Relaxed structures from a DFT study of these cases:
- a Ga vacancy with added 2 H near the interface of Al2SiO5 on GaN(0001)
- a Ga vacancy near the interface of Al2SiO5 on GaN(0001)

They can include metastable forms and reference structures, such as a clean host or a free molecule. Learned potentials proposed many of the starting structures, and made any amorphous part.

A periodic cell (Al30Ga74H6N75O76Si15, charge +3), relaxed in r2SCAN:
276
Lattice="11.4785 0 0 -0.4415 11.47 0 0.5053 -0.5656 23.5528" pbc="T T T"
N 3.598 0.926 0.036
N 0.477 1.672 0.048
N 10.303 7.85 0.043
N 7.259 8.619 0.007
N 1.012 10.143 0.04
N 2.705 3.958 0.082
N 8.081 5.561 0.053
N 9.396 10.886 0.059
N 4.97 6.28 0.301
Ga 8.473 0.742 0.474
Ga 5.395 1.485 0.495
Ga 7.578 3.738 0.538
Ga 10.694 3.01 0.634
Ga 4.491 4.46 0.627
Ga 1.431 5.296 0.626
Ga 9.892 6.012 0.6
Ga 6.761 6.86 0.624
Ga 3.605 7.575 0.579
Ga 5.884 9.855 0.563
Ga 2.822 10.577 0.613
Ga 2.247 2.186 0.691
Ga 0.596 8.342 0.654
Ga 8.961 9.098 0.7
Ga -0.318 11.391 0.711
N 8.482 0.706 2.466
N 5.41 1.456 2.48
N 7.61 3.757 2.504
N 5.867 9.901 2.526
N 2.305 2.199 2.615
N 10.701 2.993 2.582
N 4.516 4.5 2.59
N 1.438 5.308 2.574
N 9.839 6.055 2.553
N 6.747 6.834 2.592
N 3.627 7.586 2.567
N 0.576 8.348 2.587
N 8.964 9.119 2.619
N 2.776 10.634 2.569
N -0.329 11.392 2.63
Ga 6.734 0.209 3.172
Ga 3.66 0.943 3.21
Ga 0.538 1.715 3.246
Ga 8.924 2.483 3.165
Ga 5.859 3.231 3.168
Ga 2.741 4.002 3.199
Ga 11.15 4.779 3.202
Ga 8.072 5.531 3.171
Ga 4.963 6.302 3.165
Ga 1.883 7.07 3.236
Ga 10.285 7.831 3.217
Ga 7.18 8.629 3.202
Ga 4.104 9.37 3.19
Ga 1.019 10.132 3.237
Ga 9.365 10.92 3.21
N 6.731 0.211 5.142
N 8.93 2.49 5.129
N 5.854 3.253 5.122
N 2.744 4.008 5.141
N 11.145 4.781 5.149
N 8.062 5.548 5.127
N 4.962 6.315 5.124
N 3.651 0.953 5.176
N 0.552 1.722 5.193
N 1.88 7.077 5.177
N 10.281 7.85 5.165
N 7.172 8.629 5.154
N 4.095 9.373 5.152
N 1.011 10.146 5.186
N 9.378 10.922 5.161
Ga 6.727 6.827 5.723
Ga 11.592 -0.063 5.817
Ga 8.495 0.718 5.792
Ga 5.407 1.489 5.799
Ga 2.323 2.235 5.816
Ga 10.696 3.001 5.779
Ga 7.61 3.768 5.77
Ga 4.511 4.537 5.768
Ga 1.433 5.282 5.778
Ga 9.829 6.061 5.77
Ga 3.662 7.58 5.807
Ga 0.568 8.367 5.809
Ga 8.95 9.131 5.776
Ga 5.844 9.899 5.803
Ga 2.777 10.636 5.835
N 10.701 3.004 7.732
N 7.611 3.779 7.732
N 4.471 4.444 7.659
N 1.424 5.285 7.724
N 9.832 6.066 7.72
N 6.784 6.856 7.673
N 3.569 7.655 7.711
N 8.958 9.129 7.728
N 11.591 -0.066 7.783
N 8.506 0.721 7.751
N 5.406 1.514 7.762
N 2.314 2.234 7.788
N 0.57 8.389 7.761
N 5.84 9.91 7.77
N 2.781 10.635 7.81
H 5.845 6.586 7.984
Ga 8.07 5.562 8.335
Ga 1.888 7.057 8.327
Ga 7.193 8.632 8.345
Ga 6.736 0.24 8.367
Ga 3.657 0.965 8.413
Ga 0.532 1.73 8.388
Ga 8.945 2.512 8.368
Ga 5.825 3.351 8.383
Ga 2.778 4.068 8.398
Ga 11.153 4.782 8.355
Ga 10.286 7.847 8.352
Ga 9.375 10.901 8.403
Ga 4.106 9.303 8.483
Ga 1.009 10.161 8.458
N 6.738 0.307 10.338
N 0.514 1.738 10.349
N 8.951 2.555 10.332
N 5.788 3.403 10.332
N 11.171 4.791 10.312
N 8.066 5.617 10.272
N 1.82 7.053 10.268
N 10.338 7.841 10.287
N 7.209 8.628 10.27
N 3.647 0.986 10.39
N 2.77 4.084 10.373
N 4.13 9.395 10.427
N 9.336 10.903 10.376
H 2.792 7.25 10.502
N 0.998 10.21 10.48
Ga 5.945 9.972 10.826
Ga 8.505 0.782 10.948
Ga 5.396 1.587 10.919
Ga 2.288 2.277 10.887
Ga 7.592 3.848 10.861
Ga 9.85 6.081 10.872
Ga 11.504 -0.021 11.04
Ga 10.707 3.042 10.974
Ga 1.425 5.311 10.984
Ga 6.777 6.879 10.971
Ga 0.587 8.38 10.957
Ga 8.97 9.067 10.981
Ga 4.478 4.66 11.14
N 4.914 6.544 11.071
Ga 2.817 10.667 11.071
Ga 4.237 8.241 12.065
H 9.056 8.694 12.458
O 5.793 9.433 12.624
O 2.202 2.094 12.739
O 7.568 3.817 12.709
O 9.814 5.662 12.713
O 8.301 1.014 12.816
O 5.448 1.816 12.786
O 6.878 6.461 12.816
O 0.879 8.143 12.753
O 3.298 10.171 12.846
O 11.044 0.367 12.883
O 11.097 3.155 12.874
O 1.223 5.46 12.886
O 4.103 4.154 12.964
Al 7.107 2.234 13.403
O 3.546 7.326 13.422
Al 0.585 1.756 13.508
Al 11.17 4.815 13.492
Al 8.227 5.375 13.512
Al 3.835 2.189 13.588
Al 9.457 0.102 13.873
Al 2.09 6.617 13.961
O 7.989 10.02 13.95
Si 6.339 9.829 14.136
Si 0.464 8.811 14.164
Si 2.853 10.663 14.342
O 10.41 9.035 14.398
O 1.295 10.17 14.398
O 3.473 0.755 14.489
Si 4.221 4.678 14.515
Al 6.403 6.905 14.552
O 8.206 6.971 14.675
Al 8.806 8.631 14.841
O 8.704 4.417 14.896
O 5.526 5.468 14.931
O 5.802 11.083 14.948
O 6.004 8.505 14.976
O 7.149 2.252 15.078
O 4.024 3.146 15.149
O 0.976 7.516 15.113
O 0.754 1.685 15.18
O 2.877 5.408 15.159
O 11.187 5.154 15.272
O 9.68 0.64 15.466
O 3.489 10.172 15.819
Si 9.754 4.667 16.018
O 8.635 9.227 16.413
Al 1.006 0.745 16.544
Al 11.496 6.701 16.51
Si 6.661 2.369 16.553
Al 5.106 11.052 16.568
O 5.282 1.466 16.804
Al 3.566 2.362 16.78
O 10.07 3.276 16.835
O 9.699 6.038 16.947
O 0.694 10.499 16.858
Al 9.461 1.311 16.998
O 1.751 3.438 16.998
Al 2.71 4.987 16.988
O 6.577 3.847 17.134
O 2.652 0.902 17.23
O 1.428 6.149 17.444
Al 2.607 10.571 17.364
O 3.869 6.604 17.547
O 6.735 6.777 17.454
O 11.081 8.091 17.49
O 7.757 1.599 17.554
Al 11.676 3.173 17.698
O 6.519 10.194 17.69
O 3.972 3.857 17.751
Si 8.115 9.705 17.811
O 11.285 1.339 17.878
Si 0.339 9.381 17.999
Al 8.414 6.729 18.148
O 9.348 -0.305 18.235
Si 5.341 6.948 18.236
O 1.981 9.017 18.195
O 4.172 10.771 18.161
Al 2.427 7.306 18.407
Al 5.551 4.061 18.496
O 8.338 8.42 18.799
O 11.272 4.142 19.084
O 5.035 8.289 19.073
Al 5.421 10.046 19.147
O 11.225 10.179 19.236
Al 10.725 0.128 19.264
O 8.748 5.318 19.258
O 5.454 5.647 19.314
Al 7.517 1.787 19.405
O 9.154 2.567 19.466
Si 9.741 4.124 19.637
O 6.191 2.919 19.655
O 7.093 0.141 19.994
O 2.224 6.922 20.029
O 10.675 0.912 20.9
Al 5.667 5.977 21.044
O 5.378 9.972 21.014
O 1.773 -0.365 21.297
O 1.408 2.572 21.294
O 10.14 3.868 21.266
O 2.381 4.705 21.316
O 9.437 7.283 21.27
O 6.388 7.522 21.296
O 8.067 9.863 21.31
O 7.644 2.11 21.353
O 4.585 2.455 21.418
O 0.272 8.65 21.432
O 2.952 9.018 21.378
Si 6.762 10.786 21.445
Al 9.436 2.184 21.511
Si 6.165 2.934 21.547
O 0.391 6.052 21.457
Si 2.442 6.332 21.504
Al 0.486 4.234 21.572
O 6.372 4.55 21.63
O 4.123 6.648 21.57
Al 7.983 8.146 21.645
Al 4.617 8.458 21.627
Al 0.831 0.988 21.741
Al 3.061 3.161 21.785
Si 10.921 7.32 21.841
Si 1.546 9.601 21.815
H 4.053 0.373 22.567
H 8.58 5.03 22.586
H 9.911 10.25 22.592
N 7.184 -0.342 23.223
N 9.471 1.952 23.411
N 6.305 2.695 23.438
N 2.34 6.529 23.378
N 11.706 4.18 23.502
N 4.651 8.752 23.53

A periodic cell (Al30Ga74H6N75O76Si15, net moment 1 μB), relaxed in r2SCAN:
276
Lattice="11.4785 0 0 -0.4415 11.47 0 0.5053 -0.5656 23.5528" pbc="T T T"
N 3.594 0.93 0.026
N 7.245 8.615 0.036
N 1.001 10.142 0.034
N 0.476 1.67 0.057
N 2.702 3.969 0.079
N 8.082 5.559 0.071
N 10.289 7.852 0.056
N 9.39 10.88 0.072
Ga 8.464 0.73 0.498
Ga 5.39 1.502 0.497
Ga 7.577 3.739 0.545
Ga 3.645 7.54 0.533
Ga 10.693 3.009 0.647
Ga 4.513 4.522 0.577
Ga 1.423 5.298 0.625
Ga 9.885 6.01 0.603
Ga 6.704 6.834 0.617
Ga 5.854 9.842 0.555
Ga 2.824 10.562 0.587
Ga 2.251 2.199 0.688
Ga 0.591 8.338 0.65
Ga 8.945 9.088 0.714
Ga -0.322 11.386 0.716
N 8.479 0.694 2.479
N 5.403 1.455 2.477
N 7.605 3.744 2.509
N 4.517 4.505 2.543
N 3.623 7.568 2.528
N 5.855 9.892 2.519
N 2.765 10.627 2.55
N 2.301 2.199 2.612
N 10.698 2.984 2.592
N 1.435 5.298 2.574
N 9.839 6.045 2.561
N 6.734 6.818 2.575
N 0.57 8.34 2.583
N 8.96 9.108 2.63
N -0.335 11.385 2.634
Ga 6.721 0.197 3.168
Ga 3.653 0.933 3.198
Ga 8.917 2.474 3.172
Ga 5.838 3.239 3.166
Ga 2.762 4.005 3.198
Ga 11.153 4.771 3.212
Ga 8.06 5.527 3.165
Ga 4.954 6.291 3.16
Ga 1.889 7.065 3.222
Ga 10.283 7.822 3.226
Ga 7.167 8.607 3.188
Ga 4.088 9.349 3.165
Ga 1.014 10.121 3.235
Ga 9.36 10.905 3.222
Ga 0.539 1.708 3.251
N 6.726 0.194 5.131
N 8.932 2.469 5.129
N 5.84 3.245 5.118
N 2.753 4 5.149
N 8.067 5.525 5.121
N 4.963 6.299 5.12
N 7.17 8.613 5.139
N 4.083 9.361 5.128
N 3.64 0.94 5.158
N 0.549 1.701 5.197
N 11.154 4.763 5.158
N 1.874 7.063 5.165
N 10.279 7.834 5.175
N 1 10.125 5.185
N 9.376 10.899 5.168
Ga 6.733 6.81 5.701
Ga 11.585 -0.083 5.829
Ga 8.49 0.696 5.79
Ga 5.399 1.475 5.784
Ga 2.323 2.225 5.819
Ga 10.695 2.981 5.786
Ga 7.6 3.742 5.761
Ga 4.517 4.528 5.823
Ga 1.444 5.273 5.795
Ga 9.831 6.039 5.77
Ga 3.659 7.564 5.757
Ga 0.57 8.343 5.826
Ga 8.937 9.108 5.787
Ga 5.836 9.877 5.779
Ga 2.769 10.626 5.817
N 8.503 0.688 7.742
N 5.392 1.474 7.733
N 10.696 2.976 7.739
N 7.604 3.733 7.718
N 4.497 4.513 7.721
N 1.433 5.272 7.746
N 9.84 6.038 7.717
N 6.8 6.827 7.652
N 3.511 7.701 7.669
N 8.932 9.096 7.745
N 5.833 9.88 7.74
N 11.571 -0.097 7.796
N 2.301 2.21 7.788
N 0.568 8.358 7.785
N 2.755 10.624 7.788
H 5.871 6.479 7.908
Ga 6.72 0.214 8.344
Ga 8.076 5.512 8.303
Ga 3.647 0.943 8.407
Ga 0.528 1.7 8.393
Ga 8.934 2.475 8.372
Ga 5.796 3.304 8.359
Ga 2.799 4.034 8.387
Ga 11.16 4.754 8.359
Ga 1.876 7.033 8.409
Ga 10.272 7.823 8.361
Ga 7.156 8.605 8.362
Ga 4.093 9.353 8.449
Ga 9.354 10.87 8.423
Ga 0.996 10.14 8.472
H 4.762 6.161 9.499
N 8.066 5.548 10.229
N 6.711 0.224 10.27
N 8.943 2.492 10.336
N 5.809 3.266 10.32
N 11.164 4.756 10.315
N 1.891 7.053 10.341
N 10.297 7.812 10.3
N 7.134 8.566 10.297
N 3.636 0.916 10.383
N 0.495 1.69 10.362
N 2.735 4.003 10.375
N 4.069 9.3 10.395
N 9.305 10.854 10.407
N 4.907 6.252 10.508
N 0.977 10.171 10.49
Ga 5.402 1.465 10.935
Ga 2.279 2.203 10.884
Ga 7.59 3.792 10.852
Ga 9.827 6.039 10.856
Ga 6.724 6.779 10.889
Ga 0.568 8.325 10.947
Ga 5.844 9.887 10.905
Ga 8.437 0.715 10.964
Ga 10.694 3.005 10.98
Ga 1.43 5.294 10.974
Ga 8.905 9.018 11.007
Ga 11.482 -0.065 11.051
Ga 4.483 4.459 11.09
Ga 2.809 10.601 11.12
Ga 3.6 7.556 11.172
H 8.998 8.648 12.487
O 6.005 10.347 12.614
O 7.563 3.835 12.703
O 9.785 5.676 12.703
O 6.831 6.412 12.678
O 8.341 1.087 12.835
O 5.445 1.817 12.8
O 2.228 2.084 12.751
O 0.927 8.182 12.756
O 11.081 0.371 12.908
O 11.094 3.157 12.889
O 4.143 4.153 12.948
O 1.184 5.451 12.88
O 3.551 7.112 12.945
O 3.298 10.419 12.886
Al 7.103 2.263 13.41
Al 0.61 1.777 13.518
Al 11.131 4.832 13.495
Al 8.183 5.432 13.508
Al 3.857 2.231 13.616
Al 2.146 6.641 13.83
Al 9.499 0.184 13.888
O 8.132 10.095 14.019
Si 6.445 10.082 14.104
Si 0.537 8.82 14.188
Al 6.342 7.045 14.287
O 1.324 10.202 14.445
Si 2.866 10.783 14.381
Si 4.275 4.751 14.479
O 10.481 8.889 14.49
O 3.453 0.88 14.646
O 8.118 7.035 14.621
O 5.937 8.653 14.634
O 8.749 4.478 14.879
O 5.558 5.595 14.854
Al 8.823 8.634 14.858
O 7.096 2.408 15.081
O 2.947 5.505 15.128
O 1.141 7.54 15.092
O 6.466 -0.274 15.163
O 0.783 1.734 15.193
O 4.084 3.238 15.159
O 11.189 5.245 15.272
O 9.722 0.758 15.468
O 3.546 10.269 15.847
Si 9.756 4.756 16.034
Al 0.085 6.757 16.447
O 8.614 9.233 16.43
Al 1.058 0.827 16.574
Si 6.665 2.444 16.578
Al 5.605 -0.37 16.654
Al 3.622 2.406 16.775
O 5.3 1.524 16.851
O 10.1 3.368 16.858
O 0.75 10.581 16.878
Al 9.488 1.378 17.012
O 1.771 3.514 16.985
Al 2.773 5.05 16.992
O 9.689 6.115 16.96
O 6.6 3.9 17.218
O 2.682 0.98 17.307
O 1.454 6.188 17.432
O 11.145 8.153 17.414
Al 2.649 10.639 17.394
O 7.77 1.613 17.523
Al 11.708 3.245 17.709
O 3.884 6.617 17.7
O 6.704 6.793 17.729
O 4.004 3.893 17.769
Si 8.136 9.71 17.84
O 6.523 10.14 17.76
O 11.305 1.395 17.884
Si 0.379 9.43 17.978
O 9.358 -0.272 18.237
Al 8.424 6.744 18.232
O 2.015 9.063 18.199
O 4.202 10.812 18.218
Si 5.317 6.909 18.525
Al 2.405 7.335 18.456
Al 5.565 4.091 18.601
O 8.43 8.453 18.834
O 11.311 4.114 19.161
Al 5.436 10.075 19.221
O 11.233 10.201 19.215
Al 10.742 0.157 19.257
O 8.816 5.314 19.273
O 4.962 8.314 19.279
Al 7.541 1.729 19.382
O 9.164 2.546 19.434
O 6.204 2.822 19.637
O 5.386 5.595 19.552
Si 9.753 4.093 19.661
O 7.087 0.084 19.959
O 2.067 6.967 20.059
O 10.682 0.906 20.907
O 5.354 10.03 21.084
O 1.748 -0.368 21.293
O 7.67 1.973 21.339
O 1.419 2.57 21.298
O 10.116 3.813 21.288
O 2.332 4.728 21.303
O 9.393 7.31 21.291
O 6.362 7.501 21.339
O 8.047 9.867 21.337
O 4.614 2.612 21.41
O 0.24 8.649 21.445
O 2.935 9.051 21.355
Al 9.438 2.142 21.544
Si 6.245 2.935 21.512
O 6.705 4.478 21.496
Al 5.679 5.878 21.504
O 0.273 6.02 21.462
Si 2.432 6.355 21.497
O 4.061 6.683 21.5
Al 4.614 8.441 21.524
Si 6.759 10.811 21.476
Al 0.461 4.234 21.563
Al 7.937 8.148 21.686
Al 0.835 0.994 21.755
Al 3.053 3.206 21.787
Si 1.526 9.596 21.81
Si 10.877 7.318 21.851
H 4.051 0.367 22.558
H 8.55 5.005 22.604
H 9.9 10.24 22.606
N 7.184 -0.334 23.251
N 9.472 1.937 23.433
N 6.32 2.696 23.413
N 2.32 6.526 23.365
N 11.698 4.171 23.506
N 5.483 5.722 23.524
N 4.635 8.743 23.49

A periodic cell (Al30Ga74H6N75O76Si15, net moment 1 μB), relaxed in r2SCAN:
276
Lattice="11.4785 0 0 -0.4415 11.47 0 0.5053 -0.5656 23.5528" pbc="T T T"
N 3.591 0.929 0.025
N 7.241 8.612 0.036
N 0.998 10.14 0.033
N 0.473 1.668 0.057
N 2.7 3.967 0.079
N 8.079 5.556 0.071
N 10.286 7.85 0.056
N 9.386 10.877 0.073
Ga 8.462 0.728 0.498
Ga 5.387 1.5 0.497
Ga 7.574 3.736 0.545
Ga 3.641 7.538 0.534
Ga 10.691 3.007 0.647
Ga 4.511 4.52 0.577
Ga 1.421 5.297 0.626
Ga 9.882 6.008 0.604
Ga 6.7 6.831 0.617
Ga 0.588 8.336 0.65
Ga 5.851 9.839 0.555
Ga 2.82 10.561 0.586
Ga 2.249 2.198 0.688
Ga 8.941 9.086 0.714
Ga -0.326 11.384 0.716
N 8.475 0.692 2.479
N 5.4 1.453 2.476
N 7.602 3.741 2.508
N 4.514 4.503 2.543
N 3.618 7.567 2.529
N 5.851 9.89 2.518
N 2.759 10.627 2.548
N 2.298 2.199 2.612
N 10.695 2.983 2.592
N 1.431 5.297 2.575
N 9.834 6.043 2.561
N 6.729 6.815 2.574
N 0.563 8.34 2.583
N 8.954 9.106 2.631
N -0.34 11.384 2.633
Ga 6.718 0.196 3.168
Ga 3.649 0.933 3.198
Ga 8.914 2.472 3.173
Ga 5.835 3.237 3.167
Ga 2.759 4.004 3.2
Ga 11.149 4.77 3.213
Ga 8.054 5.525 3.166
Ga 4.949 6.29 3.16
Ga 1.882 7.064 3.22
Ga 10.277 7.819 3.226
Ga 7.16 8.604 3.187
Ga 4.084 9.351 3.163
Ga 1.009 10.12 3.233
Ga 9.356 10.903 3.222
Ga 0.536 1.707 3.251
N 6.723 0.191 5.131
N 8.93 2.466 5.13
N 5.838 3.243 5.118
N 8.058 5.52 5.12
N 4.948 6.301 5.12
N 7.161 8.608 5.138
N 4.075 9.367 5.127
N 3.637 0.941 5.157
N 0.547 1.701 5.197
N 2.752 4.001 5.15
N 11.15 4.762 5.159
N 1.863 7.066 5.164
N 10.269 7.831 5.176
N 0.994 10.125 5.183
N 9.371 10.894 5.169
Ga 6.709 6.801 5.71
Ga 3.64 7.581 5.739
Ga 11.58 -0.084 5.828
Ga 8.487 0.694 5.791
Ga 5.397 1.473 5.785
Ga 2.322 2.226 5.82
Ga 10.693 2.979 5.787
Ga 7.598 3.737 5.763
Ga 4.519 4.527 5.828
Ga 1.441 5.272 5.794
Ga 9.82 6.035 5.772
Ga 0.557 8.346 5.822
Ga 8.926 9.104 5.788
Ga 5.833 9.875 5.779
Ga 2.761 10.631 5.816
N 6.928 6.863 7.621
N 8.503 0.684 7.744
N 5.393 1.466 7.733
N 10.7 2.973 7.74
N 7.607 3.722 7.72
N 4.511 4.515 7.725
N 1.442 5.273 7.744
N 9.847 6.03 7.719
N 3.594 7.62 7.689
N 8.939 9.1 7.747
N 5.829 9.875 7.74
N 11.573 -0.096 7.795
N 2.306 2.21 7.79
N 0.57 8.357 7.781
N 2.755 10.614 7.786
H 4.261 6.882 7.929
Ga 6.718 0.21 8.345
Ga 8.074 5.494 8.316
Ga 3.647 0.933 8.404
Ga 0.533 1.699 8.393
Ga 8.938 2.469 8.374
Ga 5.797 3.297 8.357
Ga 2.809 4.032 8.39
Ga 11.168 4.748 8.36
Ga 1.872 7.044 8.394
Ga 10.274 7.82 8.359
Ga 7.157 8.618 8.377
Ga 4.084 9.344 8.434
Ga 9.358 10.874 8.426
Ga 0.996 10.139 8.47
H 4.858 6.101 9.501
N 8.075 5.537 10.238
N 6.714 0.216 10.271
N 8.949 2.484 10.339
N 5.815 3.256 10.32
N 11.172 4.75 10.315
N 1.898 7.05 10.328
N 10.303 7.806 10.298
N 7.14 8.564 10.308
N 3.639 0.907 10.382
N 0.501 1.686 10.362
N 2.744 3.999 10.376
N 4.071 9.289 10.384
N 9.31 10.851 10.408
N 4.93 6.235 10.513
N 0.98 10.166 10.488
Ga 5.405 1.457 10.935
Ga 2.286 2.197 10.884
Ga 7.595 3.782 10.857
Ga 9.836 6.032 10.856
Ga 6.74 6.774 10.898
Ga 0.575 8.32 10.943
Ga 5.842 9.88 10.907
Ga 8.441 0.709 10.966
Ga 10.7 2.999 10.981
Ga 1.439 5.291 10.969
Ga 8.914 9.015 11.01
Ga 11.488 -0.069 11.053
Ga 4.493 4.447 11.098
Ga 2.813 10.591 11.117
Ga 3.611 7.541 11.155
H 9.02 8.649 12.489
O 6.008 10.339 12.617
O 7.567 3.828 12.707
O 9.793 5.671 12.705
O 6.847 6.41 12.687
O 8.345 1.08 12.837
O 5.449 1.809 12.801
O 2.233 2.08 12.75
O 0.932 8.176 12.752
O 11.086 0.366 12.909
O 11.1 3.152 12.889
O 1.191 5.446 12.876
O 3.557 7.097 12.929
O 3.303 10.407 12.882
O 4.15 4.142 12.952
Al 7.106 2.255 13.412
Al 0.616 1.772 13.518
Al 11.14 4.826 13.495
Al 8.193 5.424 13.511
Al 3.861 2.224 13.616
Al 2.156 6.634 13.823
Al 9.504 0.179 13.89
O 8.138 10.088 14.019
Si 6.451 10.075 14.105
Si 0.544 8.812 14.184
Al 6.354 7.037 14.296
O 1.329 10.194 14.443
Si 2.871 10.774 14.378
Si 4.282 4.743 14.483
O 10.489 8.878 14.493
O 3.458 0.871 14.642
O 8.129 7.027 14.632
O 5.943 8.645 14.637
O 8.757 4.469 14.881
O 5.565 5.588 14.857
Al 8.831 8.629 14.862
O 7.1 2.403 15.082
O 2.954 5.499 15.126
O 1.152 7.533 15.087
O 6.473 -0.28 15.164
O 0.788 1.732 15.193
O 4.087 3.231 15.162
O 11.195 5.241 15.272
O 9.727 0.753 15.47
O 3.551 10.263 15.845
Si 9.763 4.751 16.036
Al 0.091 6.753 16.443
O 8.619 9.233 16.431
Al 1.062 0.826 16.575
Si 6.669 2.44 16.579
Al 5.609 -0.374 16.654
Al 3.627 2.403 16.779
O 5.305 1.52 16.853
O 10.106 3.364 16.862
O 0.754 10.579 16.875
Al 9.492 1.373 17.014
O 1.774 3.511 16.989
Al 2.777 5.047 16.992
O 9.694 6.11 16.961
O 6.603 3.897 17.219
O 2.687 0.976 17.306
O 1.457 6.185 17.43
O 11.15 8.151 17.407
Al 2.652 10.634 17.391
O 7.774 1.61 17.524
Al 11.713 3.241 17.715
O 3.887 6.613 17.698
O 6.707 6.789 17.727
O 4.008 3.89 17.77
Si 8.14 9.707 17.842
O 6.527 10.137 17.762
O 11.309 1.391 17.887
Si 0.383 9.427 17.974
O 9.361 -0.275 18.24
Al 8.427 6.74 18.23
O 2.018 9.06 18.195
O 4.204 10.808 18.216
Si 5.319 6.906 18.523
Al 2.409 7.332 18.454
Al 5.569 4.089 18.601
O 8.433 8.448 18.834
O 11.313 4.111 19.166
Al 5.437 10.07 19.22
O 11.237 10.196 19.212
Al 10.746 0.153 19.258
O 8.816 5.31 19.272
O 4.962 8.311 19.276
Al 7.542 1.726 19.384
O 9.166 2.542 19.437
O 6.205 2.819 19.637
O 5.388 5.593 19.552
Si 9.753 4.09 19.663
O 7.087 0.082 19.961
O 2.066 6.965 20.057
O 10.682 0.902 20.908
O 5.353 10.026 21.083
O 1.745 -0.37 21.293
O 7.669 1.972 21.34
O 1.418 2.567 21.298
O 10.115 3.812 21.29
O 2.33 4.726 21.302
O 9.39 7.305 21.291
O 6.359 7.499 21.34
O 8.045 9.863 21.337
O 4.612 2.612 21.409
O 0.237 8.647 21.445
O 2.933 9.049 21.355
Al 9.438 2.14 21.544
Si 6.244 2.933 21.512
O 6.702 4.477 21.496
Al 5.676 5.876 21.504
O 0.275 6.02 21.463
Si 2.427 6.353 21.496
O 4.057 6.681 21.499
Al 4.611 8.439 21.526
Si 6.757 10.808 21.476
Al 0.46 4.232 21.562
Al 7.934 8.144 21.686
Al 0.834 0.992 21.756
Al 3.052 3.204 21.787
Si 1.523 9.594 21.81
Si 10.875 7.316 21.851
H 4.048 0.368 22.557
H 8.546 5.003 22.604
H 9.897 10.237 22.606
N 7.181 -0.337 23.25
N 9.47 1.935 23.434
N 6.318 2.694 23.413
N 2.317 6.525 23.365
N 11.696 4.17 23.506
N 5.479 5.72 23.525
N 4.632 8.741 23.49
